Within DFT (PBEsol), the band of the bend of SiH bonded to Cl and two Si (the lower in wavenumber of 2 such; one mode per cell) at the reacting site before the step Cl* + H* → HCl(g) (with one atom from each of two neighbouring top atoms that aren't dimerised (SiH-Cl and GeH-H); each site atom also has an outer H) on Si(001)-2×1 with adsorbed H on all spectator sites (A_cell = 2.4 nm²) is found to have a harmonic normal-mode frequency of 611 1/cm.
Within rev-vdW-DF2, the band of the Si-O stretch of OH bonded to Si (mixed with the motion of the slab's own bonds; one mode per cell) at the reacting site before the step O-H* + HfCl4 → O-HfCl3* + HCl on dehydrated a-SiO2 with 1.4 free OH groups per nm² and strained, exposed Si atoms (A_cell = 1.5 nm²) (remark: such values missed their lab check in r2SCAN+rVV10; one small patch, and a learned potential made the glass) is found to have a harmonic normal-mode frequency of 926 1/cm.